LDA+SOC predicts that 4H-GeC (-1% biaxial strain in the (0001) plane) has a calculated minimum direct band gap of 3.390 eV.
vdW-DF-cx predicts that zinc-blende GaAs in F-43m has a calculated minimum direct band gap of 0.233 eV. In experiments on GaAs (F-43m), the band gap is 1.43 eV (sphalerite, at Γ).
HSE gives Pb₄SnS₂Te₃ in C2/m, monoclinic (+0.5% biaxial strain in the (001) plane) a calculated minimum direct band gap of 0.450 eV.
HSE06@PBE predicts that a freestanding sheet of W₃S₅Se (+2.25% uniaxial strain along a shortest lattice vector) has a calculated minimum direct band gap of 2.205 eV.
GLLB-SC predicts that Al₂AsSb in P4̄m2, tetragonal (+1% uniaxial strain along [110]) has a calculated minimum direct band gap of 1.440 eV.
vdW-DF gives InBN2 in P3m1 a calculated minimum direct band gap of 0.735 eV.
HSE gives InNbO₄ in P2/c, monoclinic a calculated minimum direct band gap of 4.939 eV.
GGA-PBE predicts that In₂AlP₂As in P3m1, trigonal (at 2 GPa) has a calculated minimum direct band gap of 0.996 eV.
HSE06@PBE predicts that BaCaZr₂O₆ in P4/mmm, tetragonal (started as P4/mmm (form 1)) has a calculated minimum direct band gap of 5.211 eV.
PBE0 predicts that Ge3Si in P3m1 (-1.2% biaxial strain in the (0001) plane) (remark: doubtful: the step to a band edge, which was taken from another method's bands, may not hold here) has a calculated minimum direct band gap of 1.581 eV.
HSE06@PBE gives Ge₃Si₅ in Cm, monoclinic (at 8 GPa) a calculated minimum direct band gap of 1.081 eV.
GW (G₀W₀@PBEsol) gives H₂HfTeO₆ in R3̄, rhombohedral a calculated minimum direct band gap of 4.257 eV.
GGA-PBEsol gives GaAl7N8 in Cm (at 5 GPa) a calculated minimum direct band gap of 3.950 eV.
HSE06@PBE gives Zr2O3Te in Pmm2 a calculated minimum direct band gap of 1.477 eV.
optB86b-vdW gives Li₂RhInO₄ in P3̄m1, trigonal a calculated minimum direct band gap of 0.431 eV.
HSE06@PBE predicts that GaAl₂As₃ in P3m1, trigonal (+1% biaxial strain in the (0001) plane) has a calculated minimum direct band gap of 1.664 eV.